At the RPBE//rev-vdW-DF2 level, the reaction Ru(C6H6)(chd)* → Ru(cyclo[CCHCHCHCHCH])(chd)* + H* on Ru(0001) precovered with 5.0 O per nm² (1.59 nm² cell, chd: 1,3-cyclohexadiene) (remark: the reactant is unbound in this method, so this means little) shows an activation energy from the adsorbed reactant of 0.44 eV.
At the optB88-vdW//rev-vdW-DF2 level, the elementary step SiHCl* + * → SiH* + Cl* on Mo(321) (remark: the same calculation in rev-vdW-DF2 missed its lab check) shows an activation energy from the adsorbed reactant of 0.11 eV.
According to optB88-vdW//rev-vdW-DF2, the Ir(111)-mediated dissociation Si(CH3)(OC(CH3)(CHC(CH3)(O)))_ad → SiOC(CH3)(CHC(CH3)(O))_ad + CH3_ad (remark: the same calculation in rev-vdW-DF2 missed its lab check) has an activation energy from the adsorbed reactant of 1.12 eV.
At the r2SCAN+rVV10//rev-vdW-DF2 level, the elementary step (CH3)2NNH2* + * → CH3N(CH2)NH2* + H* on Rh(111) (remark: the same calculation in rev-vdW-DF2 missed its lab check; the slab's lower magnetic state isn't used) shows an activation energy from the adsorbed reactant of 0.67 eV and an ETS − E(gas-phase reactant) of -1.32 eV.